Computed values

Calculations on the (11-20) ZrVC2 surface (R-3m, rhombohedral) (4.7 Å thick) with DFT-PBEsol yield a work function Φ of 3.88 eV.
With DFT-PBEsol, we obtain for a (110) film of MgRh (about 11 Å thick, with Au for the outermost Rh) a work function Φ of 4.18 eV.
With DFT-PBE, we obtain for the (001) monoclinic CoSb2 surface (P21/c, monoclinic) (11.7 Å thick) a work function Φ of 4.48 eV.
With DFT-PBE, we obtain for the (100) Ti2IrNiGe2 surface (Pmn21, orthorhombic) (3.9 Å thick) a work function Φ of 4.45 eV.
With RPBE, we obtain for the (001) fcc Pt surface (5.9 Å thick) a work function Φ of 5.50 eV. In experiments on Pt (Fm-3m), the work function is 5.6 eV (before Cs adsorption).
Calculations on the (0001) Pt2Si3 surface (P63/mmc, hexagonal) (18.1 Å thick) with rev-vdW-DF2 yield a work function Φ of 4.51 eV.
Calculations on a (110)-cut slab of In (thickness ~13 Å, Ta replacing the outermost In atoms) with PW91 yield a work function Φ of 4.76 eV.
With DFT-PBEsol, we obtain for the (110) PtNiGeSi surface (Pmc21, orthorhombic) (9.1 Å thick) a work function Φ of 4.84 eV.